DFT results

compound, space group, functional, result
trigonal Rb₂MoF₆, P3̄m1, DFT-HSE06, largest absolute integrated magnetization in any Mo atomic sphere 1.11 μ_B
monoclinic Li₂W(PO₄)₂, P2₁/c, r²SCAN+U, CBM effective mass 6.30 m_e
orthorhombic Sr₃Ag, Pnma, DFT-r2SCAN, atomic volume 43.0 Å³/atom
orthorhombic TaCoNiRu, Pmmm, DFT-r2SCAN, site-projected magnetic moment of Ta -0.19 μ_B; site-projected magnetic moment of Co 1.46 μ_B; site-projected magnetic moment of Ni 0.09 μ_B; site-projected magnetic moment of Ru 0.36 μ_B